DFT results

* ordered Hf₀.₅Zr₀.₅S₂ (P-3m1), uniaxial [1-100] strain of -4.5%, laterally clamped: HSE06@PBE theoretical minimum direct band gap 2.252 eV
* Ta2AlGe (Immm): DFT-r2SCAN heat of formation -0.15 eV atom⁻¹